Computed values

At the r2SCAN+rVV10 level, Br-adsorbed Ge(100) (θ = 6.3 Br/nm², clean starting surface: p(2×2), buckled dimers) (1.28 nm² surface cell) (remark: from a provisional projection) shows an average Br–Ge ICOHP of added Br bonded to 1 Ge of -6.00 eV and a ⟨ICOBI⟩(Br–Ge), added Br, CN_Ge = 1 of 0.95.